Simulation summary

[DFT (r2SCAN)] Pt-doped Σ3 (112)[1-10] symmetric tilt grain boundary of fcc Rh, substituting for Rh 0.5 Å from the boundary plane, one solute atom per 0.71 nm² (remark: this method missed its lab check): segregation energy from a substitutional site in bulk Rh (negative if bound) = -0.09 eV